With PW6B95-D3(BJ)//ωB97X-D3(BJ), we obtain for an intermediate of the gas-phase ligand exchange Ru(CH2CHCH2)2(cod) + Al(CH3)3 → Ru(CH2CHCH2)(CH3)(cod) + Al(CH2CHCH2)(CH3)2 (singlet, with both the old and the new bonds; cod: 1,5-cyclooctadiene) (remark: not checked against measurements) a H(298 K) − ΣH(free reactants, 298 K) of 36.8 kJ mol⁻¹.
Calculations on an intermediate of the gas-phase ligand exchange Sc(CH3)Br2 + Al(CH3)3 → Sc(CH3)2Br + Al(CH3)2Br (singlet, with both the old and the new bonds) with r²SCAN-D4//ωB97X-D3(BJ) (remark: not checked against measurements) yield a H(298 K) − ΣH(free reactants, 298 K) of -141.9 kJ mol⁻¹.
With PW6B95-D3(BJ)//ωB97X-D3(BJ), we obtain for the pre-reactive complex of the abstraction Al(C2H5)3 + Cl → Al(C2H4)(C2H5)2 + HCl in the gas phase (doublet) (remark: not checked against measurements) a H(298 K) − ΣH(free reactants, 298 K) of -248.3 kJ mol⁻¹.
Calculations on the reactant complex of the gas-phase ligand exchange Ir(CH2CHCHCH2)Cp + Al(CH3)3 → Ir(CH2CHCHCH2)(CH3) + Al(CH3)2Cp (singlet) with PBE0-D3(BJ)//ωB97X-D3(BJ) (remark: not checked against measurements) yield a H(298 K) − ΣH(free reactants, 298 K) of -56.0 kJ mol⁻¹.
With PBE0-D3(BJ)//ωB97X-D3(BJ), we obtain for the product complex of the gas-phase protolysis Nb((CH3)3CN)(N(CH3)2)3 + (CH3)3CNH2 → Nb((CH3)3CNH)((CH3)3CN)(N(CH3)2)2 + HN(CH3)2 (singlet) (remark: not checked against measurements) a H(298 K) − ΣH(free reactants, 298 K) of -26.1 kJ mol⁻¹.
Calculations on the reactant complex of the gas-phase abstraction Cu(iPr-amd) + O → Cu(CH3CH(CH3)NC(CH3)NC(CH3)CH3) + OH (triplet; iPr-amd: N,N'-diisopropylacetamidinate) with PW6B95-D3(BJ)//ωB97X-D3(BJ) (remark: not checked against measurements) yield a H(298 K) − ΣH(free reactants, 298 K) of -256.8 kJ mol⁻¹.
Calculations on the entrance-channel complex of the gas-phase Zr(OH)F3 + H2O → Zr(OH)2F2 + HF protolysis (singlet) with ωB97M-V//ωB97X-D3(BJ) (remark: not checked against measurements) yield a H(298 K) − ΣH(free reactants, 298 K) of -64.2 kJ mol⁻¹.
Calculations on the reactant complex of the gas-phase abstraction Cu(P(CH3)3)Cp + Cl → Cu(P(CH2)(CH3)2)Cp + HCl (doublet) with PW6B95-D3(BJ)//ωB97X-D3(BJ) (remark: not checked against measurements) yield a H(298 K) − ΣH(free reactants, 298 K) of -231.9 kJ mol⁻¹.
With PBE0-D3(BJ)//ωB97X-D3(BJ), we obtain for the pre-reaction complex of the gas-phase ligand exchange WH2Br3 + AlH3 → WH3Br2 + AlH2Br (doublet) (remark: not checked against measurements; strong spin-orbit coupling is left out) a H(298 K) − ΣH(free reactants, 298 K) of -126.7 kJ mol⁻¹.
With ωB97M-V//ωB97X-D3(BJ), we obtain for the reactant complex of the gas-phase abstraction MoCp2Cl2 + SiH3 → MoCp2Cl + SiH3Cl (doublet) (remark: not checked against measurements) a H(298 K) − ΣH(free reactants, 298 K) of -13.6 kJ mol⁻¹.
Calculations on the reactant-side complex (gas-phase oxidative addition, CoH(PF3)3 + NH3 → CoH2(NH2)(PF3)3) (singlet) with PW6B95-D3(BJ)//ωB97X-D3(BJ) (remark: not checked against measurements) yield a H(298 K) − ΣH(free reactants, 298 K) of -129.3 kJ mol⁻¹.
Calculations on the pre-reaction complex of the gas-phase ligand exchange TiH2I2 + AlH3 → TiH3I + AlH2I (singlet) with ωB97M-V//ωB97X-D3(BJ) (remark: not checked against measurements) yield a H(298 K) − ΣH(free reactants, 298 K) of -168.9 kJ mol⁻¹.
Calculations on the product complex of the gas-phase ligand exchange Ni(CH2CHCH2)Cp + Al(N(CH3)2)3 → Ni(N(CH3)2)Cp + Al(CH2CHCH2)(N(CH3)2)2 (singlet) with ωB97M-V//ωB97X-D3(BJ) (remark: not checked against measurements) yield a H(298 K) − ΣH(free reactants, 298 K) of -108.4 kJ mol⁻¹.
Calculations on the reactant complex of the gas-phase reaction Si(CH3)2(N(CH3)2)2 + Si(OH)3(Si(OH)3) → Si(CH3)2(N(CH3)2)(Si(OH)3) + Si(OH)3(N(CH3)2) (singlet; second reactant: a molecular model of an oxygen vacancy, which is an Si-Si bond; surface modeled: silica) with PBE0-D3(BJ)//ωB97X-D3(BJ) (remark: not checked against measurements) yield a H(298 K) − ΣH(free reactants, 298 K) of -51.5 kJ mol⁻¹.
With r²SCAN-D4//ωB97X-D3(BJ), we obtain for an intermediate of the gas-phase protolysis Co(EtCp)2 + HCl → Co(EtCp)Cl + EtCpH (doublet, whose only reacting bonds are the old Co-C and the new H-C; EtCpH: 1-ethylcyclopentadiene) (remark: not checked against measurements) a H(298 K) − ΣH(free reactants, 298 K) of 44.6 kJ mol⁻¹.
Calculations on an intermediate of the gas-phase ligand exchange Mo(CH2CHCH2)Cp(CO)2 + AlH(CH3)2 → MoHCp(CO)2 + Al(CH2CHCH2)(CH3)2 (singlet, with both the old and the new bonds) with PW6B95-D3(BJ)//ωB97X-D3(BJ) (remark: not checked against measurements) yield a H(298 K) − ΣH(free reactants, 298 K) of -39.6 kJ mol⁻¹.
Calculations on the gas-phase SiH2ClCH3 + Al(CH3)3 ligand-exchange product complex before dissociation into SiH2(CH3)2 and Al(CH3)2Cl (singlet) with PW6B95-D3(BJ)//ωB97X-D3(BJ) (remark: not checked against measurements) yield a H(298 K) − ΣH(free reactants, 298 K) of -110.7 kJ mol⁻¹.
With ωB97M-V//ωB97X-D3(BJ), we obtain for an intermediate of the gas-phase reaction CoCp(CO)2 + SiF(OSiH3)3 → CoF(CO)2 + Si(OSiH3)3(cyclo[CHCHCHCHCH]) (singlet, with both the old and the new bonds; second reactant: a molecular model of a fluoride; surface modeled: silica) (remark: not checked against measurements) a H(298 K) − ΣH(free reactants, 298 K) of 188.6 kJ mol⁻¹.
With r²SCAN-D4//ωB97X-D3(BJ), we obtain for the reactant complex of the gas-phase protolysis SiF(OH)3 + H2O → Si(OH)4 + HF (singlet) (remark: not checked against measurements) a H(298 K) − ΣH(free reactants, 298 K) of -32.3 kJ mol⁻¹.